First-principles data

compound & symmetry & functional & net magnetic moment [μB/atom] \\
\hline
monoclinic LaYNiZn3 & No. 8 & DFT (PBE) & 0.00 \\
orthorhombic calcium sulfate & No. 42 & r2SCAN meta-GGA & 0.00 \\